crystal	symmetry	system	functional	largest on-site spin moment [μB]	measured
MnSeO4 (manganese selenate)	Cmcm, No. 63	-	DFT-PBE	4.064	ordered moment 4.76 μB (α, NiSO4 type, for Mn, 5 K, neutron diffraction)
MnP2O6 (manganese(II) metaphosphate)	P-31m, No. 162	-	DFT-PBE	4.901	-
Ni2CdO4	I4_1/a, No. 88	-	PBEsol+U	1.099	-
hexagonal GdH3O3	-	-	DFT-PBE	6.792	-
ordered PtSe0.25S1.75	-	Cl atom occupying a S lattice site (Cl(S)) (site 1 of 3) in a sheet, substitution level 1/21	DFT-HSE06	0.150	-
Fe2CoNi2	I4mm, No. 107	-	DFT-PBEsol	2.371	-
CsAlO2	Fd-3m	neutral Al vacancy, 32-atom cell	DFT-PBE	0.532	-
VCrP2Se8	C2, No. 5	isolated sheet, 2 layers thick	DFT-HSE06	3.206	-